Simulation summary

wurtzite GaN (P63mc), Fe-Mg pair (Fe_Ga–Mg_Ga), spin-5/2 center with charge -1, near-Cs symmetry by HSE => N↑ − N↓ summed over all Fe atoms 4.12 electrons, N↑ − N↓ summed over all Ga atoms 0.10 electrons, N↑ − N↓ summed over all Mg atoms 0.01 electrons, N↑ − N↓ summed over all N atoms 0.77 electrons